cubic scandium oxide, Mo interstitial defect (Mo(i)); r²SCAN with HSE06 band edges (remark: a lower state may be missing; less sure for a partly filled d or f shell; the host's gap may be too narrow); (0/+) level relative to the valence band maximum 4.11 eV; (0/+) level's depth below the conduction band minimum 1.58 eV
monoclinic HfO2 (P21/c), S on O's site next to Zr on Hf's site, in its lowest form at each charge; r2SCAN meta-GGA (remark: its two charges lie on unlike sites or axes; not checked against measurements); (-/0) level relative to the valence band maximum 4.49 eV; pressure derivative of the (0/-1) level position above the valence-band maximum 21 meV/GPa; linear pressure coefficient of E_CBM − ε(0/-1) -16 meV/GPa
Ru2Al3 (I4/mmm), Sn migration by the vacancy mechanism, starting from Sn on Ru's site and a vacancy of Ru, whose lowest pair has Sn moved to Al's site, rich limits set by the pure elements or spontaneous vacancies, ignoring other compounds; RPBE on r²SCAN geometries (remark: the same calculation in r2SCAN missed its lab check; an upper bound; diffusion in real samples may be far faster); diffusion activation energy at the equilibrium vacancy concentration under Ru-rich conditions 5.10 eV; diffusion activation energy at the equilibrium vacancy concentration under Al-rich conditions 3.42 eV
the reaction SiH2Cl2* → SiH2Cl* + Cl* on Si-terminated NiSi2(111) precovered with 5.2 CH2CHCH2 per nm², 1.15 nm² cell; harmonic transition-state theory on r²SCAN+rVV10//rev-vdW-DF2 (remark: the same calculation in rev-vdW-DF2 missed its lab check on clean surfaces' barriers; the layer has a lower arrangement that the search missed; the surface itself rearranges; the layer rearranges into a higher form than its reference, and a lower one may exist; the search may have missed a lower arrangement of the layer; the barrier may be too low, as DFT didn't follow the whole path); decadic logarithm of the reactive sticking coefficient at 300 °C in the absence of blocking by the layer -13.2
reaction SiH2I2* → SiH2I* + I* on Si-terminated IrSi(011) (axes b < a < c) precovered with 4.4 PF3 per nm², A = 1.57 nm²; rev-vdW-DF2; dTS(I-Si), breaking bond 2.64 angstrom; absolute value of the transition-state imaginary frequency, frozen slab 99 1/cm; net Bader charge of the adsorbate at the transition state 0.04 e; ΔE_ZPE‡ for the forward reaction -0.02 eV
a single Fe adatom at a close-packed step of Mo(110); RPBE (remark: the same calculation in r2SCAN+rVV10 missed its lab check on metal adatoms); E_ads at the step foot (vs. free atom, negative = bound) -4.190 eV
trigonal ditungsten carbide (No. 162), vacancy-assisted Pd migration, substitutional on the W site, paired with a W vacancy, chemical potentials limited by the elemental phases or spontaneous vacancy formation, competing compounds neglected; optB86b-vdW on r²SCAN geometries (remark: the same calculation in r2SCAN missed its lab check; diffusion in real samples may be far faster); diffusion activation energy at the equilibrium vacancy concentration under W-rich conditions 4.37 eV; diffusion activation energy at the equilibrium vacancy concentration under C-rich conditions 4.29 eV
cubic ceria (No. 225), fluorite structure, uniaxial tension along [100], all other stress components relaxed; r2SCAN meta-GGA (remark: run without spin, though a magnetic state lies lower at the highest stress; past the first instability in r2SCAN); transverse strain along [010] at 37.5% tensile strain -3.3 %; transverse strain along [010] at 40% tensile strain -3.1 %; transverse strain along [010] at 42.5% tensile strain -3.0 %; transverse strain along [010] at 45% tensile strain -2.8 %; transverse strain along [010] at 47.5% tensile strain -2.6 %; transverse strain along [010] at 50% tensile strain -2.4 %
amorphous In-Zn oxide (In:Zn = 5:1), Zn atom (bonded to 4 O; 3.92 Å from the defect) at an O vacancy holding one H (charge -1; as H on metal; the missing O was bonded to 4 In; nearest metals In at 1.7 Å, In at 2.4 Å, In at 2.4 Å, In at 2.8 Å and Zn at 3.4 Å); r2SCAN meta-GGA (remark: not checked against measurements; a learned potential made the glass; metals trap two of the electrons, and in HSE06 such forms are almost never as stable as charge +1; without the cell's charged background, about 0.2 eV higher per unit of positive charge; with the core hole its sign may differ); initial-state Zn 1s core-level binding energy shift relative to the Zn average in the defect-free film 0.22 eV; initial-state Zn 1s core-level binding energy shift relative to the same atom in the defect-free structure 0.04 eV
SiHI2–H bond-breaking step SiH2I2* → SiHI2* + H* on Si-terminated t-MoSi2(112) with 4.0 PF3 nm⁻² preadsorbed, A = 1.24 nm²; harmonic transition-state theory on rev-vdW-DF2 (remark: this method missed its lab check on clean surfaces' barriers; the surface itself rearranges; the layer rearranges into a lower form than its reference; an adsorbed state may be short-lived; the layer has a lower arrangement that the search missed; the search may have missed a lower arrangement of the layer; only an estimate, as no saddle converged; may be too fast, as any rise to the separated fragments isn't counted); log10 of the site-normalized backward rate constant in s⁻¹ at unit coverages, 300 °C -6.6
4H-silicon carbide (No. 186), substitutional Ti on the Si site neighboring substitutional Mg on the Si site (Ti(Si)–Mg(Si)), 4H polytype, charge 0, spin 1, on the quasi-cubic site of Si and the quasi-cubic site of Si, about C1 symmetry, nucleus: Ti with 4 C at 1.91 to 2.03 Å, part of the defect, 4.98 Å from the atom with the most spin; HSE06 hybrid DFT (remark: transition-metal guests' couplings missed their lab check; the ground state is unsure; much of the isotropic part may be the PAW potential's error; the orbital term is left out, and may be large); ⁴⁷Ti hyperfine matrix eigenvalue with the smallest absolute value 0.18 MHz; intermediate-magnitude principal value of the ⁴⁷Ti hyperfine tensor 0.50 MHz; largest-magnitude principal value of the ⁴⁷Ti hyperfine tensor 1.01 MHz; a_iso^core(⁴⁷Ti) 0.89 MHz
α-cristobalite SiO2(101) with 4.9 NH2 per nm², etch step (*O)SiF3 + H2O(g) → *OH + SiF3(OH)(g) (H2O breaking the last Si-O back bond; once the site has reacted with 2 HF), 1.63 nm² cell; HSE06-D3(BJ)//r²SCAN+rVV10 with a CCSD(T) cluster correction (remark: not checked against measurements; a better way to the gas may need less; the surface is metastable, as it has a lower form); E_des of the gaseous product 0.81 eV
tetragonal iridium oxide (No. 136), P bound to the O vacancy; PBEsol on rescaled r²SCAN geometries (remark: not checked against measurements); common logarithm of the vacancy content per matrix atom that puts half of the P in P–vacancy complexes at 100 °C -42.1; common logarithm of the vacancy content per matrix atom that puts half of the P in P–vacancy complexes at 400 °C -23.4; common logarithm of the vacancy content per matrix atom that puts half of the P in P–vacancy complexes at 800 °C -14.8
bare (111)-oriented aluminum surface, Co atom (in C5H5Co; bonded to 5 C, and to 4 Al of the surface) of the adsorbed product of the step Co(C5H5)(CO)* → Co(C5H5)* + CO* (earlier: CoCp(CO)2 dissociates at its bond to CO), adsorbed at a surface density of 0.91 × 10¹⁴ per cm²; PBEsol ΔSCF on r²SCAN+rVV10 geometries (remark: its lab check passed, but had no case like this; its calibration, in a metal, may not carry over; the product may have lower forms; less sure for a transition metal in a compound); Co 2p3/2 BE (vs. EF, one-point calibration to experiment) 778.56 eV
α-Al2O3 (R-3c), Ga on Al's site next to interstitial Cu, charge +3, spin 1, about C1 symmetry, nucleus: Cu with 6 O at 1.90 to 1.92 Å and 1 Al at 2.28 Å, part of the defect and with the most spin; HSE06 hybrid DFT; site spin magnetisation (Voronoi-cell integration) 1.001 electrons; PAW-sphere s spin population of the atom -0.011 electrons; PAW-sphere p spin population of the atom -0.018 electrons; d contribution to the site's PAW-sphere spin magnetisation 1.029 electrons
trigonal ditantalum nitride (No. 162), Ir hopping between interstitial positions; RPBE on r²SCAN geometries (remark: not checked against measurements; a lower, disordered structure isn't counted); Em in the (001) plane 1.10 eV; migration barrier in all three dimensions 1.73 eV; dissolution energy of Ir at the rate-limiting saddle point (reference: bulk iridium) 7.37 eV